Simulation summary

We ran HSE06 on r²SCAN geometries on a Ga atom (bonded to 5 O; to 4 O without the defect; 2.55 Å from the defect) at interstitial H (charge -1; as a hydroxyl; nearest metals Ga at 2.6 Å, Zn at 2.6 Å, Ga at 2.7 Å, Zn at 2.7 Å and In at 3.0 Å) in a-InGaZnO₄ model prepared by cooling at 270 K/ps (remark: such values missed their lab check; a learned potential made the glass; it may ionize in a larger cell; metals trap two of the electrons, and in HSE06 such forms are almost never as stable as charge +1; includes a lasting rearrangement of the glass; the sign means little, as η is near 1) and found that its quadrupole interaction constant C_Q of the ⁷¹Ga nucleus is -11.9 MHz.

When rutile TiO2 ((100) film strained 50% of the way to the lattice of WO2, space group Pnnm, the ideal rutile cell's axes, single domain at 0 K and fixed strain) is calculated with r²SCAN+rVV10 with PBEsol's Born charges and ε∞ (remark: this method missed its lab check; its symmetry isn't settled; undoped rutile TiO2 comes out much too soft), the out-of-plane differential permittivity averaged over fields from −1 to +1 MV/cm is 150, the induced out-of-plane polarisation at a field of 1 MV/cm is 13.23 μC/cm² and the capacitive energy density at 1 MV/cm (E ⊥ film plane) is 6.26 J/cm³.

We ran detailed balance with unit sticking on rev-vdW-DF2 on surface-bound SiHI₃ on silicon-terminated Mo₃Si(110) (remark: this method missed its lab check on binding energies) and found that its common logarithm of the desorption rate coefficient k_des in s⁻¹ at 200 °C is -6.5, its common logarithm of the desorption rate coefficient k_des in s⁻¹ at 300 °C is -2.4 and its common logarithm of the desorption rate coefficient k_des in s⁻¹ at 400 °C is 0.4.

When the etch step *Hf + *OH + HF(g) + H2O(g) → *Hf-F + H2O(g) + H2O(g) (HF turning OH into H2O, with H2O as the proton's relay) on amorphous HfO₂ with an OH coverage of 6.7 nm⁻² (1.19 nm² surface cell) is calculated with rev-vdW-DF2//r²SCAN+rVV10 (remark: not checked against measurements; one patch of a glass that a learned potential made; the barrier may be largely the molecule's release from another site), the intrinsic activation energy (relative to the adsorbed reactant) is 0.37 eV, the transition-state energy vs. reactants at infinite separation is -1.17 eV and the E_TS − E_products(ads) is 0.39 eV.

We ran PBEsol ΔSCF on r²SCAN+rVV10 geometries on a W atom (in Cl5W; bonded to 5 Cl, and to 3 Ir of the surface) of reacted WCl6 (split into Cl5W (on Ir) and Cl (on Ir)) on bare Ir(111) (coverage 0.98 per nm²) (remark: not checked against measurements; other products may be lower; less sure for a transition metal in a compound) and found that its work-function-corrected W 4f7/2 binding energy shift vs. W with 6 bonded Cl neighbours in WCl₆ vapour (Φ of the adsorbate-free surface added) is -4.59 eV.

We ran a collision-limit estimate on CCSD(T)//PBE0-D3(BJ) on the gas-phase reaction W(CO)5(PF3) → W(CO)5 + PF3 (remark: not checked against measurements) and found that its upper limit of log10 k∞ (k∞ in s⁻¹) at 200 °C is -2.3, its upper limit of log10 k∞ (k∞ in s⁻¹) at 300 °C is 1.3 and its upper limit of log10 k∞ (k∞ in s⁻¹) at 400 °C is 3.7.

When aluminum on gallium's site with extra fluorine near the interface of amorphous SiO₂ on amorphous InGaZnO₄, model 2 (depth in a-InGaZnO₄ = 2.3 Å, relative to interface 1) is calculated with HSE06 (remark: one site in one model; includes a wider rearrangement of the stack; its depth differs with its charge; not checked against measurements), the energy released on binding a free F atom, with the Fermi level at the valence-band maximum of amorphous InGaZnO₄ is 4.61 eV.

When an In atom (neighbours O at 2.13, 2.17, 2.17, 2.17, 2.22 and 2.27 Å; nearest metal Zn at 2.91 Å) in amorphous mixed oxide of indium, gallium and zinc in the atomic proportions 3:1:2 (pristine, quenched model 2) is calculated with HSE06 ΔSCF on r²SCAN geometries (remark: not checked against measurements; a learned potential made the glass), the In 3d BE shift vs. mean In BE of the defect-free film is -0.24 eV.

We ran r²SCAN+rVV10 on initially bare Pt(111), after adsorbing 22.5 H per nm² (0.80 nm² cell) (remark: a rebuilt layer, which a real surface needn't reach; r2SCAN+rVV10's magnetism here may be an artefact) and found that its number of severed backbonds in the slab cell is 8.

When the etch step (*Ge)GeCl3 + Cl(g) → *Ge• + GeCl4(g) (Cl• breaking the last Ge-Ge back bond; once the site has reacted with 2 Cl2) on Ge(100)-(2×1) surface with every surface dimer terminated by one Cl per atom (1.28 nm² surface cell) is calculated with HSE06-D3(BJ)//r²SCAN+rVV10 (remark: not checked against measurements; includes the strain of a crowded layer; without the halogen atom's spin-orbit coupling), the adsorption energy of the reactant in the initial state, negative when bound is -0.26 eV, the ΔE (separated reactants → separated products) is -3.04 eV and the reaction energy before product desorption, relative to the separated reactants is -3.47 eV.

We ran r²SCAN+rVV10 on the reaction HfCl4 → HfCl3* + Cl* (dissociative adsorption) on bare InP(110) (1.47 nm² cell) and found that its TS distance between the Hf and P atoms that become bonded is 2.49 Å, its TS distance between the Cl and In atoms that become bonded is 2.41 Å, its TS bond length of the Hf–Cl bond that is cleaved is 3.67 Å and its lower bound on the magnitude of the imaginary frequency at the transition state is 61 1/cm.

When an In atom (neighbours O at 2.12, 2.15, 2.16, 2.21 and 2.31 Å; H at 1.88 Å; nearest metal In at 3.02 Å; 1.88 Å from the defect) at an O vacancy holding two H (charge 0; as two H on metals; the missing O was bonded to 3 In and 1 Zn; nearest metals In at 1.9 Å, In at 2.5 Å, In at 2.5 Å, Zn at 2.6 Å and In at 3.6 Å) in amorphous In-Ga-Zn oxide (In:Ga:Zn = 5:1:3) is calculated with r2SCAN (remark: such values missed their lab check, which had only other elements; a learned potential made the glass), the ¹¹⁵In quadrupole coupling C_Q (eQV_zz/h) is 182 MHz and the EFG tensor asymmetry is 0.34.

When gaseous IrF(CO)⁻ (doublet, anion of: carbonylfluoroiridium) is calculated with ωB97X-D3(BJ), the Hirshfeld charge on Ir is -0.21 e, the Hirshfeld charge on F is -0.43 e, the Hirshfeld partial charge on the carbonyl (CO) ligand is -0.36 e, the Hirshfeld spin population on the Ir atom is 1.06, the Hirshfeld spin population on the F atom is 0.01 and the Hirshfeld spin population of the CO ligand is -0.06.

We ran r2SCAN on an O atom (bonded to 1 In and 3 Zn at 1.93 to 2.21 Å) in amorphous mixed oxide of indium, gallium and zinc in the atomic proportions 1:3:6 (pristine, quenched model 3) (remark: such values missed their lab check; a learned potential made the glass) and found that its ¹⁷O quadrupolar coupling constant C_Q is 2.31 MHz and its EFG tensor asymmetry is 0.14.

We ran r²SCAN+rVV10 on the reaction RuO4 → RuO3* + O* (opening one of the surface's Si-O bonds) on dried a-SiO₂ with strained, exposed Si sites and 1.4 free OH/nm² (1.45 nm² supercell) (remark: not checked against measurements; one patch of a glass that a learned potential made; the slab has a lower form) and found that its E(adsorbed products) − E(separated reactants), with the surface annealed is -0.79 eV.

When the oxygen vacancy near the interface between nitrided SiO₂ and the polar faces of 4H-SiC (Si-face 4H-SiC(0001) with nitrided SiO₂, site bonded to 2 Si in the amorphous SiO₂, 3.9 Å from interface 1) is calculated with r2SCAN (remark: one site in one model; a metastable level in HSE06; not converged with the cell's size; the same calculation in HSE06 missed its lab check), the (+2/+1) charge transition level above the VBM of 4H-SiC is 0.35 eV.

When the reaction Hf(OtBu)4 → C16H35HfO4* + H* (by C-H scission; Hf(OtBu)4 = tetrakis(tert-butoxo)hafnium) at a full inhibitor layer of butanethiol (bound by BuSH → C4H9* + S* + ½ H2; 2.7 per nm²), less one molecule per cell, on clean (110) facet of W (1.48 nm² supercell) is calculated with r²SCAN+rVV10, the Bader net atomic charge of the reacting W at the saddle point is 0.28 e, the Bader net atomic charge of the reacting C at the saddle point is -0.26 e and the Bader net atomic charge of the reacting H at the saddle point is -0.13 e.

We ran r²SCAN+rVV10 on a free-standing ZrO₂ slab (parent phase: monoclinic P21/c, orientation: (110), cation layers: 6) (unpassivated) (remark: the same calculation in HSE06 missed its lab check; the k-mesh can miss a band edge) and found that its average bulk-referenced IP of the two surfaces is 6.06 eV.

We ran r²SCAN+rVV10 on the etch step (*N)2SiF2 + MeOH(g) → (*N)SiF2(OCH3) + *NH (MeOH breaking the Si-N back bond; once the site has reacted with 1 HF; the site also has a dative bond to *NH2) on NH₂/NH-terminated β-Si₃N₄(0001) (6.0 NH₂/nm², 6.0 NH/nm²) (1.50 nm² surface cell) (remark: other bonds change too; charges from the smooth valence density) and found that its Σq_Bader (gas-derived atoms, products adsorbed) is -0.34 e.

We ran r²SCAN+rVV10 on MoF₆ adsorbed on AlN(0001) with NH₂ on 3/4 of the top Al atoms and NH₃ on the remaining 1/4 (1.00 intact molecules per nm²) (remark: the gap nearly closes, so it's sensitive to the cell and method; the slab has an unscreened polarization field) and found that its shortest nonbonded Mo···N distance between adsorbate Mo and surface N is 3.74 Å and its maximum adsorption-induced Mo–F bond length change is 0.044 Å.

When H_i in a-Ga-Zn-O (Ga:Zn = 1:5) (charge -1, hydroxyl O bonded to Ga at 1.91 Å and Zn at 2.02 and 2.21 Å, next O at 1.59 Å from H) is calculated with r2SCAN (remark: a learned potential made the glass; this method's wavenumbers just missed their lab check), the harmonic O–H stretch wavenumber is 2732 1/cm, the O–H bond length is 1.015 Å and the net atomic charge of H from Bader analysis is 0.62 e.

When wurtzite-type AlN with magnesium substituted on 4.17% and zirconium on 4.17% of the cation sites (0 GPa, one Al₄₄Mg₂Zr₂N₄₈ quasirandom supercell, spatially uniform +P to −P switching through P6_3/mmc) is calculated with HSE06 on r²SCAN+rVV10 geometries (remark: not checked against measurements), the polarization reversal barrier is 186.3 meV per formula unit.

We ran RPBE//rev-vdW-DF2 on C₂H₅ adsorbed on Ni(111) (surface cell area 0.85 nm²) (remark: not checked against measurements; a forced packing, past saturation) and found that its E_form per adsorbate (mean, 9.4 nm⁻², reference states CH₄(g), H₂(g)) is 3.12 eV and its E_form per adsorbate (mean, 10.6 nm⁻², reference states CH₄(g), H₂(g)) is 3.51 eV.

We ran r²SCAN-D4/SMD//B3LYP-D4 on the reaction of HF₂⁻(aq) with the low-k SiOCH model cluster Si(CH₃)₃-OH that cleaves the Si–O bond (explicit solvation by 3 extra waters, 1 molar etchant, direct channel, not via an adduct) (remark: this method missed its lab check) and found that its free energy of activation ΔG_act (25 °C, max. rise from reactants or any prior minimum) is 78.5 kJ/mol and its log₁₀(k_TST/s⁻¹) per bond (25 °C, [etchant] = 1 M) is -1.0.